{"compound": "SeS (selenium monosulfide)", "space_group": "P1", "system": "under biaxial strain of +3% in the (010) plane", "method": "HSE06+D3", "remark": "without LO-TO splitting", "highest phonon wavenumber at q = 0 (without LO–TO splitting) [cm^-1]": 462}
{"compound": "atokite (Pd₃Sn)", "system": "under biaxial strain of +1% in the (110) plane", "method": "MACE-MPA-0 (machine-learned potential)", "remark": "without LO-TO splitting", "highest phonon wavenumber at q = 0 (without LO–TO splitting) [cm^-1]": 187}
{"compound": "MgHg3Se2Te2", "space_group": "Cmm2", "method": "GAM", "remark": "without LO-TO splitting", "highest phonon wavenumber at q = 0 (without LO–TO splitting) [cm^-1]": 248}
{"compound": "F₄MoN₂", "space_group": "P-1", "system": "-0.8% uniaxial strain parallel to [100]", "method": "rVV10", "remark": "without LO-TO splitting", "highest phonon wavenumber at q = 0 (without LO–TO splitting) [cm^-1]": 2321}